{"formula": "Rh(111) (clean surface)", "case": "surface Rh atom (bonded to 9 Rh, and to C of the adsorbate; 0.1 Å above the adsorbate-free surface's top heavy atom; one of 2 alike) beside intact adsorbed Pt(MeCp)Me3, adsorbate coverage of 1.01 per nm²", "xc": "r²SCAN ΔSCF on r²SCAN+rVV10 geometries", "remark": "its lab check passed, but had no case like this; partly dissociated, with a bond stretched by over 18%", "Rh 3d5/2 binding energy (referenced to the Fermi level, calibrated to one measured line) [eV]": 306.91, "Rh 3d5/2 relative binding energy (substrate line set to zero) [eV]": -0.31, "initial-state contribution to the Rh 3d5/2 core-level shift relative to the substrate peak [eV]": -0.49, "Rh 3d5/2 XPS shift due to final-state effects, measured from the substrate's own peak [eV]": 0.18}